Relaxed structures from a DFT study of an Al vacancy near the interface of pseudomorphic Al0.25Ga0.75N on GaN(0001)

They can include metastable forms and reference structures, such as a clean host or a free molecule. Learned potentials proposed many of the starting structures, and made any amorphous part.

A periodic cell (Al19Ga140N160, net moment 3 μB), relaxed in HSE06:
319
Lattice="12.7344 0 0 0 11.0283 0 0 0 25.7721" pbc="T T T"
N -0.001 1.841 0.716
N 3.183 1.839 0.67
N 6.366 1.842 0.711
N 9.55 1.839 0.67
N 1.589 4.595 0.715
N 4.777 4.594 0.711
N 7.956 4.594 0.711
N 11.144 4.595 0.715
N -0.001 7.353 0.671
N 3.183 7.355 0.715
N 6.366 7.353 0.67
N 9.55 7.355 0.715
N 1.593 10.109 0.715
N 4.772 10.109 0.715
N 7.96 10.109 0.715
N 11.14 10.109 0.715
Ga 1.596 0.922 1.338
Ga 4.77 0.923 1.336
Ga 7.962 0.923 1.336
Ga 11.137 0.922 1.338
Ga 3.183 3.672 1.336
Ga 6.366 3.677 1.349
Ga 9.549 3.672 1.336
Ga 1.586 6.437 1.338
Ga 4.779 6.436 1.336
Ga 7.953 6.436 1.336
Ga 11.146 6.437 1.338
Ga -0.001 9.185 1.338
Ga 6.366 9.185 1.337
Ga -0.001 3.677 1.351
Ga 3.183 9.191 1.351
Ga 9.55 9.191 1.351
N 1.593 0.921 3.294
N 4.773 0.921 3.293
N 7.96 0.921 3.293
N 11.139 0.921 3.294
N -0.001 3.677 3.302
N 3.183 3.675 3.293
N 6.366 3.677 3.301
N 9.549 3.675 3.293
N 1.589 6.435 3.294
N 4.776 6.435 3.293
N 7.956 6.435 3.293
N 11.143 6.435 3.294
N -0.001 9.189 3.294
N 3.182 9.191 3.302
N 6.366 9.189 3.294
N 9.55 9.191 3.302
Ga -0.001 1.838 3.93
Ga 3.183 1.839 3.933
Ga 6.366 1.838 3.93
Ga 9.55 1.839 3.933
Ga 1.592 4.596 3.93
Ga 4.774 4.596 3.93
Ga 7.959 4.596 3.93
Ga 11.141 4.596 3.93
Ga -0.001 7.353 3.934
Ga 3.183 7.352 3.93
Ga 6.366 7.353 3.933
Ga 9.55 7.352 3.93
Ga 1.59 10.11 3.931
Ga 4.775 10.111 3.93
Ga 7.957 10.111 3.93
Ga 11.143 10.11 3.931
N -0.001 1.838 5.886
N 3.183 1.839 5.888
N 6.366 1.839 5.886
N 9.55 1.839 5.888
N 1.591 4.596 5.886
N 4.774 4.596 5.886
N 7.958 4.596 5.886
N 11.141 4.596 5.886
N -0.001 7.353 5.888
N 3.183 7.353 5.886
N 6.366 7.353 5.888
N 9.55 7.353 5.886
N 1.59 10.11 5.887
N 4.775 10.11 5.886
N 7.958 10.11 5.886
N 11.142 10.11 5.887
Ga 1.59 0.919 6.522
Ga 4.775 0.92 6.522
Ga 7.958 0.92 6.522
Ga 11.142 0.919 6.522
Ga -0.001 3.677 6.522
Ga 3.183 3.678 6.522
Ga 6.366 3.677 6.522
Ga 9.55 3.678 6.522
Ga 1.591 6.434 6.522
Ga 4.774 6.434 6.522
Ga 7.959 6.434 6.522
Ga 11.141 6.434 6.523
Ga -0.001 9.191 6.523
Ga 3.182 9.191 6.522
Ga 6.366 9.192 6.521
Ga 9.55 9.191 6.522
N 1.59 0.919 8.477
N 4.775 0.92 8.477
N 7.958 0.92 8.477
N 11.143 0.919 8.477
N -0.001 3.676 8.479
N 3.182 3.678 8.477
N 6.366 3.677 8.48
N 9.55 3.678 8.477
N 1.59 6.434 8.477
N 4.774 6.434 8.477
N 7.959 6.434 8.477
N 11.142 6.434 8.477
N -0.001 9.191 8.479
N 3.182 9.191 8.479
N 6.366 9.192 8.476
N 9.55 9.191 8.479
Ga -0.001 1.837 9.114
Ga 3.182 1.838 9.109
Ga 6.366 1.837 9.113
Ga 9.551 1.838 9.109
Ga 1.591 4.597 9.114
Ga 4.773 4.597 9.113
Ga 7.96 4.597 9.114
Ga 11.141 4.597 9.114
Ga -0.001 7.353 9.114
Ga 3.182 7.352 9.114
Ga 6.366 7.355 9.109
Ga 9.551 7.352 9.114
Ga 1.589 10.111 9.115
Ga 4.775 10.11 9.113
Ga 7.957 10.11 9.113
Ga 11.143 10.111 9.115
N -0.001 1.836 11.071
N 3.18 1.838 11.061
N 6.366 1.836 11.071
N 9.552 1.838 11.061
N 1.592 4.598 11.07
N 4.772 4.598 11.071
N 7.961 4.598 11.072
N 11.141 4.598 11.07
N -0.001 7.352 11.068
N 3.181 7.351 11.07
N 6.366 7.357 11.062
N 9.552 7.351 11.07
N 1.588 10.111 11.072
N 4.776 10.11 11.069
N 7.956 10.11 11.069
N 11.145 10.111 11.072
Ga 1.592 0.92 11.71
Ga 4.769 0.92 11.704
Ga 7.964 0.92 11.704
Ga 11.14 0.92 11.71
Ga -0.001 3.677 11.699
Ga 3.18 3.673 11.704
Ga 6.366 3.677 11.691
Ga 9.553 3.673 11.704
Ga 1.589 6.434 11.712
Ga 4.777 6.44 11.704
Ga 7.956 6.44 11.704
Ga 11.143 6.435 11.712
Ga -0.001 9.188 11.711
Ga 3.182 9.191 11.699
Ga 6.366 9.191 11.711
Ga 9.55 9.191 11.699
N -0.001 3.676 13.646
N 6.366 3.678 13.65
N 3.182 9.191 13.646
N 9.55 9.191 13.647
N 1.619 0.935 13.671
N 4.738 0.938 13.66
N 7.994 0.939 13.661
N 11.113 0.935 13.671
N 3.18 3.637 13.66
N 9.552 3.637 13.661
N 1.562 6.449 13.673
N 11.17 6.449 13.673
N 4.808 6.458 13.661
N 7.925 6.458 13.661
N -0.001 9.153 13.672
N 6.366 9.163 13.672
Ga -0.001 1.84 14.287
Al 3.181 1.838 14.27
Ga 6.366 1.846 14.267
Al 9.552 1.838 14.271
Ga 1.591 4.592 14.289
Ga 4.78 4.594 14.268
Ga 7.952 4.594 14.266
Ga 11.141 4.592 14.288
Al -0.001 7.35 14.276
Ga 3.185 7.354 14.289
Al 6.366 7.358 14.271
Ga 9.548 7.354 14.289
Ga 1.592 10.108 14.287
Ga 4.771 10.113 14.289
Ga 7.962 10.114 14.289
Ga 11.141 10.107 14.287
N 6.367 1.628 16.177
N 3.172 1.833 16.17
N 9.561 1.833 16.17
N -0.001 1.873 16.246
N 1.547 4.575 16.246
N 11.186 4.576 16.246
N 4.595 4.702 16.177
N 8.141 4.703 16.176
N -0.001 7.351 16.172
N 3.171 7.4 16.246
N 6.366 7.367 16.171
N 9.562 7.401 16.246
N 1.615 10.094 16.246
N 4.731 10.081 16.247
N 8.001 10.081 16.247
N 11.118 10.094 16.246
Al 0 3.672 16.848
Ga 1.584 6.433 16.848
Ga 11.149 6.434 16.848
Ga -0.001 9.178 16.85
Al 3.171 9.192 16.848
Ga 6.366 9.197 16.849
Al 9.562 9.193 16.848
Ga 1.589 0.919 16.851
Ga 4.731 0.912 16.868
Ga 8.003 0.912 16.869
Ga 11.144 0.919 16.852
Ga 3.156 3.645 16.868
Ga 9.579 3.645 16.869
Ga 4.787 6.478 16.867
Ga 7.946 6.48 16.868
N -0.001 3.674 18.741
N 3.177 9.192 18.741
N 9.555 9.192 18.741
N 1.622 0.938 18.81
N 4.732 0.931 18.815
N 8.001 0.932 18.815
N 11.111 0.938 18.81
N 3.172 3.634 18.815
N 9.561 3.635 18.815
N 1.557 6.45 18.808
N 4.804 6.466 18.814
N 7.928 6.466 18.814
N 11.175 6.451 18.808
N -0.001 9.152 18.808
N 6.366 9.156 18.809
N 6.366 3.677 18.94
Ga -0.001 1.846 19.417
Al 3.179 1.837 19.422
Ga 6.366 1.818 19.401
Al 9.554 1.837 19.422
Ga 1.578 4.593 19.417
Ga 4.756 4.607 19.4
Ga 7.976 4.607 19.4
Ga 11.155 4.593 19.417
Al -0.001 7.352 19.411
Ga 3.175 7.365 19.416
Al 6.366 7.357 19.42
Ga 9.557 7.365 19.416
Ga 1.595 10.107 19.416
Ga 4.764 10.099 19.417
Ga 7.969 10.1 19.417
Ga 11.138 10.107 19.416
N 3.181 1.838 21.308
N 9.552 1.838 21.308
N -0.001 7.353 21.301
N 6.366 7.354 21.307
N -0.001 1.876 21.374
N 6.366 1.864 21.372
N 1.556 4.577 21.373
N 4.797 4.583 21.372
N 7.936 4.583 21.372
N 11.176 4.578 21.373
N 3.18 7.392 21.373
N 9.553 7.392 21.373
N 1.622 10.092 21.373
N 4.741 10.088 21.374
N 7.992 10.089 21.374
N 11.11 10.092 21.373
Ga 1.597 0.923 21.979
Ga 4.766 0.921 21.977
Ga 7.967 0.922 21.977
Ga 11.136 0.923 21.979
Al -0.001 3.676 21.979
Ga 3.18 3.669 21.977
Al 6.366 3.677 21.954
Ga 9.552 3.669 21.977
Ga 1.582 6.438 21.976
Ga 4.78 6.441 21.977
Ga 7.953 6.441 21.977
Ga 11.15 6.438 21.977
Ga -0.001 9.181 21.976
Al 3.181 9.191 21.979
Ga 6.366 9.183 21.978
Al 9.552 9.191 21.979
N 1.624 0.939 23.934
N 4.739 0.939 23.933
N 7.993 0.939 23.933
N 11.108 0.939 23.934
N 3.182 3.637 23.933
N 9.551 3.637 23.933
N -0.001 3.676 23.871
N 6.366 3.677 23.857
N 1.556 6.453 23.932
N 4.808 6.455 23.933
N 7.924 6.455 23.933
N 11.176 6.454 23.933
N -0.001 9.151 23.932
N 3.182 9.191 23.871
N 6.366 9.152 23.933
N 9.55 9.191 23.871
Ga -0.001 1.844 24.536
Al 3.182 1.839 24.543
Ga 6.366 1.846 24.529
Al 9.55 1.839 24.544
Ga 1.586 4.593 24.535
Ga 4.781 4.592 24.529
Ga 7.952 4.592 24.529
Ga 11.146 4.593 24.535
Al -0.001 7.353 24.544
Ga 3.182 7.358 24.534
Al 6.366 7.353 24.543
Ga 9.55 7.358 24.534
Ga 1.595 10.107 24.535
Ga 4.77 10.107 24.535
Ga 7.963 10.107 24.535
Ga 11.138 10.107 24.535

A periodic cell (Al19Ga140N160, net moment 1 μB), relaxed in HSE06:
319
Lattice="12.7344 0 0 0 11.0283 0 0 0 25.7721" pbc="T T T"
N 3.181 1.839 0.67
N 6.365 1.842 0.713
N 9.549 1.839 0.672
N 12.732 1.841 0.715
N 1.588 4.596 0.714
N 4.776 4.595 0.711
N 7.954 4.595 0.713
N 11.142 4.596 0.715
N 3.181 7.356 0.714
N 6.365 7.354 0.67
N 9.549 7.356 0.715
N 12.732 7.354 0.67
N 1.591 10.109 0.714
N 4.771 10.109 0.715
N 7.959 10.109 0.716
N 11.139 10.109 0.715
Ga 1.594 0.923 1.338
Ga 4.768 0.923 1.337
Ga 7.961 0.923 1.338
Ga 11.136 0.923 1.339
Ga 3.182 3.672 1.337
Ga 9.548 3.672 1.338
Ga 1.585 6.437 1.338
Ga 4.778 6.437 1.337
Ga 7.952 6.437 1.338
Ga 11.146 6.437 1.339
Ga 6.365 9.186 1.339
Ga 12.732 9.186 1.338
Ga 6.365 3.678 1.35
Ga 12.733 3.677 1.352
Ga 3.181 9.191 1.351
Ga 9.549 9.191 1.352
N 1.592 0.921 3.294
N 4.772 0.921 3.293
N 7.959 0.921 3.294
N 11.139 0.921 3.295
N 3.182 3.675 3.293
N 6.365 3.677 3.301
N 9.549 3.675 3.294
N 12.733 3.677 3.302
N 1.588 6.435 3.293
N 4.775 6.435 3.293
N 7.955 6.435 3.293
N 11.143 6.435 3.295
N 3.182 9.191 3.302
N 6.365 9.189 3.294
N 9.549 9.191 3.303
N 12.733 9.189 3.294
Ga 3.182 1.839 3.934
Ga 6.365 1.838 3.931
Ga 9.549 1.839 3.935
Ga 12.733 1.838 3.931
Ga 1.591 4.597 3.931
Ga 4.773 4.597 3.931
Ga 7.958 4.596 3.931
Ga 11.14 4.596 3.932
Ga 3.182 7.352 3.931
Ga 6.365 7.353 3.934
Ga 9.549 7.352 3.932
Ga 12.733 7.353 3.935
Ga 1.589 10.111 3.931
Ga 4.774 10.111 3.931
Ga 7.956 10.111 3.931
Ga 11.142 10.11 3.932
N -0.001 1.839 5.886
N 3.182 1.839 5.888
N 6.366 1.839 5.886
N 9.55 1.839 5.889
N 1.591 4.596 5.886
N 4.774 4.596 5.885
N 7.958 4.596 5.886
N 11.141 4.596 5.886
N -0.001 7.353 5.888
N 3.182 7.352 5.885
N 6.366 7.353 5.887
N 9.55 7.352 5.887
N 1.59 10.11 5.886
N 4.774 10.11 5.886
N 7.958 10.11 5.886
N 11.142 10.11 5.886
Ga 1.59 0.919 6.523
Ga 4.774 0.919 6.523
Ga 7.957 0.919 6.523
Ga 11.143 0.919 6.522
Ga -0.001 3.677 6.523
Ga 3.182 3.678 6.522
Ga 6.366 3.677 6.523
Ga 9.55 3.678 6.523
Ga 1.591 6.434 6.523
Ga 4.773 6.434 6.522
Ga 7.958 6.434 6.523
Ga 11.142 6.434 6.523
Ga -0.001 9.191 6.524
Ga 3.182 9.19 6.523
Ga 6.365 9.191 6.521
Ga 9.55 9.191 6.522
N 1.59 0.918 8.476
N 4.774 0.919 8.477
N 7.957 0.919 8.477
N 11.143 0.918 8.476
N 0 3.676 8.479
N 3.183 3.677 8.475
N 6.366 3.677 8.479
N 9.55 3.678 8.478
N 1.591 6.433 8.477
N 4.773 6.433 8.476
N 7.958 6.434 8.478
N 11.143 6.434 8.477
N -0.001 9.19 8.478
N 3.182 9.19 8.479
N 6.366 9.191 8.475
N 9.55 9.191 8.479
Ga 0 1.837 9.115
Ga 3.181 1.84 9.11
Ga 6.365 1.838 9.114
Ga 9.551 1.838 9.108
Ga 1.593 4.596 9.116
Ga 4.773 4.597 9.115
Ga 7.959 4.596 9.115
Ga 11.143 4.597 9.113
Ga 0.001 7.352 9.114
Ga 3.183 7.351 9.116
Ga 6.364 7.353 9.11
Ga 9.551 7.352 9.113
Ga 1.59 10.11 9.116
Ga 4.775 10.109 9.113
Ga 7.956 10.109 9.112
Ga 11.144 10.11 9.115
N 0 1.836 11.071
N 3.18 1.839 11.06
N 6.366 1.836 11.072
N 9.553 1.836 11.059
N 1.595 4.597 11.07
N 4.772 4.597 11.068
N 7.961 4.597 11.073
N 11.143 4.598 11.069
N 3.183 7.349 11.07
N 0.001 7.352 11.068
N 6.364 7.355 11.06
N 9.553 7.351 11.069
N 1.589 10.111 11.071
N 4.776 10.108 11.068
N 7.956 10.108 11.068
N 11.146 10.111 11.072
Ga 1.594 0.921 11.71
Ga 4.765 0.918 11.699
Ga 7.964 0.918 11.698
Ga 11.142 0.92 11.708
Ga 0.004 3.677 11.699
Ga 3.185 3.675 11.715
Ga 6.361 3.68 11.697
Ga 9.555 3.672 11.699
Ga 1.592 6.433 11.714
Ga 4.776 6.434 11.716
Ga 7.955 6.442 11.699
Ga 11.145 6.434 11.71
Ga 0.001 9.187 11.711
Ga 3.182 9.187 11.7
Ga 6.364 9.188 11.709
Ga 9.551 9.191 11.696
N 0.001 3.676 13.645
N 3.18 9.189 13.646
N 9.551 9.191 13.645
N 1.619 0.935 13.67
N 4.735 0.935 13.656
N 7.996 0.935 13.657
N 11.113 0.935 13.67
N 3.183 3.636 13.663
N 9.556 3.636 13.657
N 6.365 3.678 13.653
N 1.562 6.449 13.673
N 11.171 6.449 13.672
N 4.809 6.455 13.663
N 7.926 6.461 13.657
N -0.001 9.154 13.671
N 6.365 9.162 13.671
Ga 6.363 1.845 14.236
Ga 7.952 4.596 14.236
Ga 0.001 1.842 14.284
Al 3.18 1.843 14.271
Al 9.552 1.838 14.264
Ga 1.599 4.59 14.295
Ga 11.147 4.592 14.282
Al 0.003 7.349 14.275
Ga 3.189 7.349 14.296
Al 6.36 7.354 14.271
Ga 9.55 7.354 14.283
Ga 1.593 10.108 14.288
Ga 4.767 10.11 14.283
Ga 7.96 10.109 14.282
Ga 11.142 10.107 14.284
Ga 4.775 4.596 14.35
N 6.367 1.57 16.153
N 3.168 1.84 16.17
N 9.558 1.833 16.169
N 12.729 1.875 16.244
N 1.539 4.575 16.247
N 4.702 4.64 16.229
N 11.185 4.577 16.243
N 8.189 4.729 16.154
N 3.167 7.408 16.248
N 6.36 7.365 16.17
N 9.563 7.401 16.243
N 12.731 7.353 16.171
N 1.613 10.101 16.247
N 4.728 10.081 16.244
N 7.997 10.075 16.244
N 11.116 10.095 16.244
Ga 1.59 0.929 16.848
Ga 11.149 0.917 16.849
Al 0.007 3.676 16.845
Ga 3.208 3.689 16.84
Ga 1.589 6.431 16.84
Ga 4.774 6.411 16.839
Ga 11.153 6.437 16.846
Ga 0.001 9.179 16.846
Al 3.166 9.187 16.844
Ga 6.354 9.187 16.846
Al 9.563 9.191 16.844
Ga 4.704 0.904 16.864
Ga 8.02 0.891 16.871
Ga 9.603 3.636 16.871
Ga 7.939 6.503 16.863
N 12.728 3.674 18.741
N 3.174 9.197 18.74
N 9.553 9.193 18.739
N 1.619 0.941 18.809
N 4.73 0.934 18.812
N 7.998 0.932 18.815
N 11.107 0.939 18.809
N 3.167 3.638 18.812
N 9.558 3.635 18.815
N 1.554 6.453 18.806
N 4.799 6.468 18.812
N 7.925 6.466 18.811
N 11.172 6.452 18.807
N 6.363 9.157 18.808
N 12.73 9.155 18.808
N 6.368 3.676 19.03
Al 3.173 1.846 19.416
Ga 6.362 1.786 19.422
Al 9.554 1.836 19.426
Ga 12.732 1.848 19.415
Ga 1.577 4.593 19.408
Ga 4.727 4.624 19.402
Ga 8.001 4.626 19.422
Ga 11.16 4.596 19.418
Al 0 7.354 19.408
Ga 3.173 7.367 19.407
Al 6.355 7.356 19.415
Ga 9.558 7.368 19.415
Ga 1.592 10.11 19.413
Ga 4.758 10.097 19.415
Ga 7.966 10.093 19.417
Ga 11.137 10.107 19.414
N 3.179 1.839 21.306
N 9.549 1.839 21.31
N 6.365 7.356 21.305
N 12.73 7.354 21.3
N 6.365 1.864 21.381
N 12.731 1.877 21.373
N 1.553 4.579 21.371
N 4.795 4.584 21.376
N 7.935 4.585 21.38
N 11.173 4.579 21.374
N 3.177 7.393 21.37
N 9.55 7.393 21.372
N 1.619 10.093 21.372
N 4.739 10.09 21.372
N 7.99 10.09 21.373
N 11.108 10.093 21.372
Ga 1.595 0.924 21.977
Ga 4.758 0.921 21.982
Ga 7.968 0.92 21.984
Ga 11.135 0.923 21.979
Ga 3.175 3.67 21.976
Al 6.362 3.679 21.964
Ga 9.554 3.668 21.984
Al 12.733 3.678 21.978
Ga 1.58 6.439 21.973
Ga 4.776 6.444 21.976
Ga 7.949 6.447 21.981
Ga 11.149 6.44 21.977
Al 3.177 9.191 21.976
Ga 6.363 9.184 21.978
Al 9.55 9.192 21.979
Ga 12.732 9.182 21.975
N 1.623 0.94 23.933
N 4.737 0.94 23.935
N 7.992 0.939 23.936
N 11.106 0.94 23.934
N 3.18 3.638 23.932
N 9.549 3.637 23.936
N 6.365 3.677 23.861
N 12.731 3.677 23.871
N 1.554 6.454 23.93
N 4.807 6.456 23.932
N 7.922 6.456 23.934
N 11.174 6.455 23.932
N 3.18 9.192 23.869
N 6.364 9.153 23.933
N 9.548 9.192 23.871
N 12.731 9.152 23.931
Al 3.18 1.84 24.544
Ga 6.364 1.846 24.533
Al 9.55 1.839 24.547
Ga 12.732 1.845 24.536
Ga 1.585 4.595 24.534
Ga 4.777 4.594 24.53
Ga 7.95 4.594 24.533
Ga 11.146 4.595 24.537
Ga 3.18 7.359 24.534
Al 6.364 7.354 24.545
Ga 9.549 7.359 24.537
Al 12.732 7.354 24.543
Ga 1.593 10.108 24.534
Ga 4.767 10.107 24.536
Ga 7.961 10.107 24.537
Ga 11.136 10.107 24.536

A periodic cell (Al19Ga140N160, charge -1, net moment 2 μB), relaxed in HSE06:
319
Lattice="12.7344 0 0 0 11.0283 0 0 0 25.7721" pbc="T T T"
N 0 1.84 0.713
N 3.183 1.838 0.668
N 6.367 1.841 0.707
N 9.551 1.838 0.666
N 1.589 4.594 0.713
N 4.778 4.594 0.709
N 7.956 4.594 0.707
N 11.144 4.594 0.711
N 0 7.352 0.668
N 3.183 7.354 0.713
N 6.367 7.352 0.667
N 9.551 7.354 0.711
N 1.593 10.108 0.713
N 4.773 10.108 0.712
N 7.961 10.108 0.711
N 11.141 10.108 0.712
Ga 1.596 0.922 1.335
Ga 4.771 0.922 1.332
Ga 7.963 0.922 1.331
Ga 11.137 0.922 1.334
Ga -0.001 3.676 1.348
Ga 3.184 3.671 1.333
Ga 6.367 3.676 1.344
Ga 9.55 3.671 1.331
Ga 1.587 6.436 1.335
Ga 4.78 6.435 1.333
Ga 7.954 6.435 1.332
Ga 11.147 6.436 1.334
Ga -0.001 9.185 1.335
Ga 3.183 9.19 1.348
Ga 6.367 9.185 1.333
Ga 9.55 9.19 1.346
N 1.593 0.92 3.292
N 4.773 0.921 3.29
N 7.96 0.921 3.289
N 11.14 0.92 3.291
N -0.001 3.676 3.299
N 3.183 3.674 3.29
N 6.366 3.676 3.297
N 9.55 3.675 3.289
N 1.589 6.435 3.292
N 4.776 6.434 3.29
N 7.957 6.434 3.289
N 11.144 6.435 3.291
N -0.001 9.188 3.292
N 3.183 9.19 3.299
N 6.367 9.188 3.29
N 9.55 9.191 3.298
Ga -0.001 1.837 3.93
Ga 3.183 1.838 3.933
Ga 6.367 1.838 3.928
Ga 9.55 1.839 3.932
Ga 1.592 4.596 3.93
Ga 4.774 4.596 3.929
Ga 7.959 4.596 3.928
Ga 11.14 4.596 3.929
Ga -0.001 7.353 3.934
Ga 3.183 7.351 3.93
Ga 6.367 7.352 3.932
Ga 9.55 7.352 3.929
Ga 1.59 10.11 3.93
Ga 4.776 10.11 3.929
Ga 7.957 10.111 3.928
Ga 11.143 10.11 3.93
N 3.182 1.839 5.885
N 6.366 1.839 5.882
N 9.55 1.839 5.884
N 12.733 1.838 5.883
N 1.591 4.596 5.884
N 4.774 4.596 5.883
N 7.958 4.596 5.882
N 11.141 4.596 5.883
N -0.001 7.353 5.886
N 3.183 7.352 5.884
N 6.366 7.353 5.884
N 9.55 7.353 5.883
N 1.59 10.11 5.884
N 4.774 10.11 5.883
N 7.958 10.11 5.882
N 11.142 10.11 5.884
Ga 1.59 0.919 6.524
Ga 4.775 0.919 6.524
Ga 7.957 0.92 6.524
Ga 11.141 0.919 6.525
Ga 3.183 3.677 6.525
Ga 6.366 3.677 6.524
Ga 9.549 3.677 6.524
Ga 12.733 3.677 6.524
Ga 1.591 6.434 6.525
Ga 4.774 6.433 6.525
Ga 7.958 6.433 6.524
Ga 11.141 6.434 6.525
Ga 3.183 9.191 6.525
Ga 6.366 9.192 6.523
Ga 9.549 9.191 6.525
Ga 12.733 9.191 6.526
N 1.589 0.919 8.475
N 4.775 0.92 8.473
N 7.957 0.92 8.473
N 11.141 0.919 8.475
N 3.182 3.678 8.476
N 6.366 3.677 8.475
N 9.549 3.678 8.474
N 12.732 3.676 8.478
N 1.59 6.434 8.476
N 4.774 6.434 8.476
N 7.958 6.434 8.474
N 11.141 6.434 8.476
N 3.182 9.191 8.478
N 6.366 9.193 8.473
N 9.549 9.191 8.477
N 12.732 9.191 8.477
Ga 3.182 1.837 9.114
Ga 6.366 1.838 9.121
Ga 9.548 1.839 9.117
Ga 12.732 1.837 9.12
Ga 1.59 4.596 9.118
Ga 4.775 4.596 9.122
Ga 7.958 4.597 9.121
Ga 11.138 4.596 9.121
Ga 3.182 7.352 9.119
Ga 6.367 7.355 9.116
Ga 9.549 7.352 9.121
Ga 12.732 7.352 9.119
Ga 1.589 10.11 9.12
Ga 4.776 10.111 9.12
Ga 7.956 10.112 9.121
Ga 11.141 10.111 9.121
N 3.18 1.836 11.059
N 6.366 1.837 11.067
N 9.549 1.839 11.06
N 12.732 1.836 11.071
N 1.59 4.598 11.069
N 4.774 4.597 11.073
N 7.959 4.598 11.067
N 11.138 4.598 11.069
N 3.18 7.351 11.069
N 6.367 7.357 11.06
N 9.55 7.351 11.069
N 12.732 7.352 11.068
N 1.587 10.111 11.072
N 4.777 10.112 11.069
N 7.955 10.113 11.069
N 11.143 10.112 11.072
Ga 1.592 0.921 11.716
Ga 4.774 0.923 11.721
Ga 7.958 0.924 11.723
Ga 11.135 0.923 11.718
Ga 3.18 3.671 11.708
Ga 6.373 3.673 11.717
Ga 9.546 3.675 11.723
Ga 12.729 3.677 11.706
Ga 1.588 6.434 11.717
Ga 4.779 6.44 11.708
Ga 7.955 6.434 11.722
Ga 11.139 6.434 11.721
Ga 3.184 9.193 11.705
Ga 6.367 9.192 11.721
Ga 9.546 9.191 11.709
Ga 12.731 9.188 11.717
N 12.731 3.676 13.648
N 3.18 9.19 13.647
N 9.55 9.193 13.648
N 1.616 0.934 13.672
N 4.733 0.937 13.661
N 7.993 0.941 13.663
N 11.112 0.936 13.673
N 3.177 3.635 13.659
N 9.55 3.637 13.663
N 6.37 3.675 13.654
N 1.561 6.448 13.674
N 11.17 6.449 13.675
N 4.807 6.461 13.66
N 7.924 6.462 13.662
N 6.365 9.165 13.674
N 12.732 9.152 13.674
Ga 4.792 4.587 14.248
Al 3.185 1.833 14.274
Al 9.544 1.843 14.282
Ga 12.73 1.84 14.293
Ga 1.589 4.588 14.29
Ga 11.13 4.589 14.303
Al 12.73 7.348 14.28
Ga 3.186 7.354 14.291
Al 6.373 7.359 14.276
Ga 9.542 7.354 14.303
Ga 1.591 10.106 14.29
Ga 4.773 10.119 14.302
Ga 7.961 10.124 14.304
Ga 11.136 10.109 14.294
Ga 6.364 1.847 14.36
Ga 7.951 4.596 14.361
N 6.347 1.697 16.223
N 3.171 1.821 16.172
N 9.555 1.839 16.174
N 1.551 4.569 16.248
N 4.541 4.732 16.157
N 8.074 4.685 16.223
N 0.005 7.35 16.175
N 3.167 7.391 16.249
N 6.376 7.369 16.173
N 1.613 10.087 16.248
N 0.002 1.869 16.25
N 11.203 4.573 16.252
N 9.583 7.423 16.252
N 4.719 10.054 16.252
N 8.013 10.076 16.253
N 11.124 10.103 16.25
Ga 1.592 0.913 16.849
Ga 4.785 0.913 16.839
Ga 7.939 0.946 16.835
Ga 11.126 0.933 16.847
Ga 9.519 3.684 16.835
Al 12.729 3.669 16.846
Ga 1.582 6.428 16.846
Ga 7.972 6.433 16.838
Ga 11.143 6.428 16.839
Al 3.17 9.187 16.847
Ga 6.376 9.202 16.838
Al 9.564 9.2 16.847
Ga 12.729 9.178 16.848
Ga 3.144 3.621 16.865
Ga 4.801 6.501 16.863
N 0.004 3.67 18.745
N 3.174 9.186 18.745
N 9.562 9.195 18.747
N 1.622 0.934 18.813
N 4.728 0.921 18.817
N 8.002 0.929 18.814
N 11.113 0.939 18.814
N 3.175 3.63 18.816
N 9.565 3.636 18.814
N 1.56 6.446 18.811
N 11.179 6.449 18.809
N 4.808 6.465 18.815
N 7.936 6.473 18.816
N 0 9.151 18.812
N 6.368 9.156 18.81
N 6.364 3.679 19.026
Ga -0.001 1.843 19.411
Al 3.185 1.827 19.415
Ga 6.367 1.789 19.386
Al 9.55 1.84 19.405
Ga 1.576 4.589 19.413
Ga 4.736 4.62 19.411
Ga 8.001 4.622 19.385
Ga 11.153 4.589 19.403
Al -0.001 7.35 19.406
Ga 3.175 7.364 19.412
Al 6.378 7.359 19.411
Ga 9.56 7.367 19.405
Ga 1.595 10.104 19.411
Ga 4.765 10.096 19.406
Ga 7.972 10.104 19.402
Ga 11.139 10.11 19.41
N 3.182 1.837 21.308
N 9.553 1.837 21.304
N 0.002 7.352 21.302
N 6.367 7.353 21.305
N 0.001 1.875 21.375
N 6.366 1.863 21.372
N 1.558 4.576 21.375
N 4.795 4.584 21.379
N 7.937 4.583 21.372
N 11.179 4.577 21.372
N 3.181 7.389 21.374
N 9.556 7.392 21.373
N 1.623 10.09 21.375
N 4.741 10.085 21.373
N 7.993 10.087 21.372
N 11.113 10.092 21.375
Al 6.37 3.675 21.949
Ga 1.597 0.922 21.973
Ga 4.768 0.919 21.969
Ga 7.969 0.92 21.966
Ga 11.135 0.924 21.97
Al -0.001 3.675 21.973
Ga 3.179 3.665 21.976
Ga 9.554 3.668 21.966
Ga 1.583 6.437 21.972
Ga 4.783 6.444 21.974
Ga 7.956 6.44 21.967
Ga 11.151 6.436 21.968
Ga 0 9.181 21.971
Al 3.183 9.19 21.974
Ga 6.369 9.183 21.969
Al 9.553 9.191 21.971
N 1.625 0.938 23.933
N 4.74 0.938 23.931
N 7.994 0.939 23.929
N 11.109 0.939 23.932
N 3.182 3.636 23.934
N 9.552 3.636 23.929
N 0 3.676 23.87
N 6.367 3.676 23.855
N 1.557 6.452 23.932
N 4.81 6.455 23.933
N 7.925 6.455 23.93
N 11.178 6.453 23.93
N 0 9.15 23.932
N 3.183 9.19 23.87
N 6.367 9.151 23.931
N 9.552 9.191 23.869
Ga 0 1.843 24.53
Al 3.184 1.837 24.54
Ga 6.367 1.844 24.522
Al 9.551 1.838 24.537
Ga 1.587 4.592 24.531
Ga 4.782 4.591 24.524
Ga 7.954 4.592 24.521
Ga 11.146 4.593 24.528
Al 0 7.352 24.539
Ga 3.183 7.357 24.53
Al 6.369 7.353 24.538
Ga 9.552 7.357 24.527
Ga 1.596 10.106 24.53
Ga 4.771 10.106 24.529
Ga 7.964 10.107 24.527
Ga 11.138 10.107 24.529
